Relaxed structures from a DFT study of La on Al's site in Al4Sb3As (P-43m)

They can include metastable forms and reference structures, such as a clean host or a free molecule. Learned potentials proposed many of the starting structures, and made any amorphous part.

A periodic cell (Al23As6LaSb18, charge +3, net moment 1 μB), relaxed in DD-RSH-CAM:
48
Lattice="-6.0351 -6.0351 6.0351 -6.0351 6.0351 6.0351 -6.0351 0 -12.0703" pbc="T T T"
Al -7.568 1.448 -7.313
Sb -8.282 -2.628 -6.648
As -12.025 -0.078 -5.978
As -5.915 0.168 -5.994
Sb -9.166 3.059 -5.841
La -10.935 -3.995 -5.495
Al -13.485 -1.536 -4.571
Al -7.226 -1.326 -4.547
Al -10.677 1.353 -4.457
Sb -3.13 -0.081 -3.106
Sb -9.031 -0.083 -3.01
Sb -6.066 3.054 -2.938
Sb -12.216 3.178 -2.813
Sb -12.077 -2.967 -2.715
Al -10.549 4.784 -1.455
Al -4.588 -1.492 -1.414
Al -13.429 1.033 -1.369
Al -7.464 1.404 -1.431
Al -10.472 -1.462 -1.279
Sb -9.064 3.037 -0.094
As -6.017 -0.047 0.018
Sb -8.89 -3.042 0.086
As -11.95 -0.095 0.177
Al -4.636 1.496 1.365
Al -7.519 4.547 1.417
Al -10.588 -4.434 1.501
Al -1.648 -1.515 1.481
Al -10.548 1.52 1.48
Al -13.584 -1.372 1.606
Al -7.396 -1.45 1.552
Sb -15.303 0.319 2.842
Sb -9.034 -0.009 3.034
Sb -3.024 0.17 2.963
Sb -6.109 2.938 2.971
Sb -5.991 -3.128 3.149
Sb -12.06 2.976 3.056
Al -7.616 -4.761 4.509
Al -4.517 -1.34 4.462
Al -10.594 -1.432 4.61
Al -13.544 1.384 4.56
Al -7.479 1.392 4.621
Al -4.665 4.414 4.571
As -6.292 5.709 5.885
Sb -8.994 -3.063 6.005
As -12.103 -0.055 6.037
Sb -9.119 2.891 6.065
Al -10.677 1.359 7.495
Sb -9.085 -0.141 9.082

A periodic cell (Al23As6LaSb18, charge +2, net moment 2 μB), relaxed in DD-RSH-CAM:
48
Lattice="-6.0351 -6.0351 6.0351 -6.0351 6.0351 6.0351 -6.0351 0 -12.0703" pbc="T T T"
Sb -8.982 0.004 -9.085
Al -10.562 -1.397 -7.52
Al -7.498 1.369 -7.359
Sb -8.6 -2.754 -6.227
As -12.019 -0.056 -5.985
As -5.903 0.053 -6.034
Sb -9.027 3.032 -5.952
La -11.376 -3.903 -5.344
Al -13.544 -1.396 -4.512
Al -7.265 -1.324 -4.49
Al -10.571 1.403 -4.549
Sb -3.143 -0.102 -3.126
Sb -9.002 -0.022 -2.987
Sb -11.997 3.015 -3.006
Sb -15.128 -0.007 -2.939
Sb -12.21 -2.758 -2.578
Al -10.524 4.713 -1.563
Al -13.371 1.338 -1.457
Al -4.583 -1.509 -1.406
Al -7.443 1.438 -1.415
Al -10.468 -1.334 -1.221
Sb -9.057 3.043 -0.076
As -6.003 -0.053 0.024
Sb -8.924 -3.046 0.061
As -12.023 0.03 0.146
Al -4.571 1.41 1.413
Al -7.488 4.529 1.419
Al -10.622 -4.476 1.458
Al -7.408 -1.467 1.542
Al -10.56 1.526 1.487
Al -13.599 -1.322 1.572
Sb -15.338 0.345 2.759
Sb -9.027 -0.014 3.031
Sb -6.051 2.91 2.962
Sb -5.998 -3.132 3.141
Sb -12.095 -2.97 3.058
Sb -12.061 2.975 3.078
Al -7.613 -4.818 4.476
Al -13.593 1.361 4.512
Al -4.586 4.403 4.53
Al -10.574 -1.464 4.611
Al -7.463 1.391 4.613
As -6.255 5.644 5.833
As -12.106 -0.059 6.012
Sb -8.939 -3.089 6.053
Sb -9.109 2.884 6.055
Al -10.684 1.36 7.477
Al -7.558 4.397 7.5

A periodic cell (Al23As6LaSb18, charge +2), relaxed in DD-RSH-CAM:
48
Lattice="-6.0351 -6.0351 6.0351 -6.0351 6.0351 6.0351 -6.0351 0 -12.0703" pbc="T T T"
Al -7.525 1.503 -7.388
Sb -8.253 -2.614 -6.667
As -12.077 -0.076 -5.963
As -5.912 0.188 -6.016
Sb -9.142 3.038 -5.89
La -10.727 -4.143 -5.419
Al -7.221 -1.303 -4.566
Al -13.507 -1.535 -4.478
Al -10.648 1.339 -4.515
Sb -3.109 -0.058 -3.071
Sb -9.038 -0.088 -3.014
Sb -12.026 -3.005 -2.854
Sb -6.047 3.027 -2.934
Sb -12.219 3.175 -2.813
Al -10.539 4.781 -1.456
Al -4.595 -1.482 -1.417
Al -13.427 1.023 -1.387
Al -7.479 1.403 -1.437
Al -10.519 -1.509 -1.337
Sb -9.075 3.03 -0.079
As -6.034 -0.037 0.018
Sb -8.908 -3.026 0.073
As -11.949 -0.121 0.15
Al -4.647 1.499 1.37
Al -7.533 4.555 1.431
Al -10.573 -4.447 1.503
Al -1.658 -1.499 1.488
Al -7.428 -1.433 1.546
Al -10.575 1.503 1.47
Al -13.565 -1.431 1.591
Sb -15.176 0.225 2.872
Sb -9.06 -0.002 3.043
Sb -3.043 0.175 2.976
Sb -6.131 2.934 2.976
Sb -12.063 2.996 3.046
Sb -6.028 -3.083 3.15
Al -4.537 -1.338 4.489
Al -7.619 -4.708 4.558
Al -10.618 -1.431 4.627
Al -13.528 1.401 4.578
Al -7.499 1.397 4.633
Al -4.68 4.412 4.567
As -6.307 5.709 5.887
Sb -9.024 -3.019 6.036
As -12.104 -0.034 6.063
Sb -9.135 2.911 6.072
Al -10.695 1.4 7.531
Sb -9.141 -0.1 9.088

A periodic cell (Al23As6LaSb18, charge +1, atomic moments summing to 0.5 μB), relaxed in r2SCAN+rVV10:
48
Lattice="-6.0351 -6.0351 6.0351 -6.0351 6.0351 6.0351 -6.0351 0 -12.0703" pbc="T T T"
Sb -9.077 0.047 -9.014
Al -7.392 1.551 -7.572
Sb -8.64 -2.502 -6.345
As -5.968 0.149 -6.055
Sb -9.019 3.07 -6.052
As -12.14 0.044 -5.952
La -10.199 -4.953 -5.381
Al -10.572 1.466 -4.627
Al -13.473 -1.496 -4.464
Al -7.318 -1.229 -4.498
Sb -11.834 -3.133 -3.197
Sb -3.105 -0.012 -3.052
Sb -11.994 3.066 -3.066
Sb -9.076 0.031 -2.991
Sb -6.033 3.006 -2.974
Sb -15.116 -0.015 -2.895
Al -10.644 -1.493 -1.483
Al -13.386 1.471 -1.495
Al -4.624 -1.459 -1.441
Al -7.511 1.461 -1.418
Al -10.621 4.608 -1.381
Sb -9.021 -2.953 0.025
As -12.085 -0.021 0.022
As -6.066 -0.023 -0.006
Sb -9.094 2.991 0.039
Al -10.591 -4.503 1.441
Al -4.623 1.408 1.396
Al -1.616 -1.558 1.502
Al -7.482 -1.421 1.502
Al -10.629 1.409 1.477
Al -7.537 4.573 1.469
Al -13.519 -1.433 1.551
Sb -6.117 2.902 2.953
Sb -12.085 3.003 3.013
Sb -6.071 -3.042 3.088
Sb -9.082 -0.024 3.076
Sb -15.006 0.02 3.223
Al -4.709 4.425 4.512
Al -7.634 -4.596 4.567
Al -4.724 -1.349 4.612
Al -7.546 1.449 4.639
Al -10.654 -1.453 4.651
Al -13.451 1.481 4.709
As -6.451 5.689 5.785
Sb -9.066 -2.993 6.109
As -12.077 -0.025 6.13
Sb -9.187 2.944 6.068
Al -10.661 1.392 7.574
